First-principles data

| Crystal | Symmetry | Method | Refractive index at 589 nm (E ⊥ c) | Refractive index for 589 nm light polarised parallel to the c-axis |
|---|---|---|---|---|
| tetragonal LuBiO4 | I41/a, #88 | r2SCAN shifted to the HSE06 gap | 2.62 | 2.45 |